First-principles data

Task: estimate the DFT-HSE06 result for Mg6Se2TeS3 in P1.
Answer: theoretical bandgap 3.49 eV